Ga2Sr3GeSi (C2, No. 5), Sb_Ge, 1 out of 5 by DFT-PBEsol => ΔE_sub -0.37 eV
H4CdCN2OCl2 (P-1, No. 2), Te_Cl (2-fold site), 1 out of 8 by N12 => net spin magnetisation per cell 1 μB, maximum atom-resolved spin moment 0.337 μB
Ir2Pt (I4/mmm), (100) surface, 6.8 Å film by DFT-PBEsol => density of states within about 0.2 eV of the Fermi energy 1.534 states/eV per atom
SnSr2O4 (Cmce, No. 64), Ga_Sn, 1 out of 4 by AM05 => net spin magnetisation per cell 1 μB, maximum atom-resolved spin moment 0.171 μB
Hg3MgS3Se (R3m, No. 160) by DFT-r2SCAN => E_form -0.58 eV per atom
InMnV6 (Pm-3, No. 200), v_Mn^{0}, 32 atoms per supercell by DFT-PBEsol => density of states within about 0.4 eV of the Fermi energy 1.070 states/eV per atom
NbMoGe4 (C2/m) by vdW-DF3-opt1 => density of states within about 0.4 eV of the Fermi energy 0.340 states/eV per atom
Al2Cu2Pt3 (R3m, No. 160) by DFT-r2SCAN => cell parameter a 2.806 Å, c-axis length 43.55 Å